First-principles data

Compound & Case & Functional & Remark & Activation energy for reaction out of the adsorbed state from the Arrhenius equation at 250 °C [eV] & log10 of the first-order rate constant for reaction of the adsorbed species, in s⁻¹, at 250 °C & Base-10 logarithm of the reactive sticking coefficient, 250 °C \\
\hline
amorphous Al2O3 with 7.2 OH per nm², carrying the product of Mo(C6H6)2 → Mo(C6H6)* + C6H6 & reaction Mo(C6H6)* + H2 → Mo(H2)* + C6H6 (with the co-reactant's H-H bond parted), 1.11 nm² cell, gas at 10 Pa & transition-state theory on optB88-vdW//r²SCAN+rVV10 & not checked against measurements; a higher saddle may lie on the way; a lower path may exist; a spin crossing wasn't calculated; an upper limit; one patch of a glass that a learned potential made; the precursor's own reaction is doubtful; the products lie above the transition state; the slab has a lower form & 0.50 & 8.6 & -11.3 \\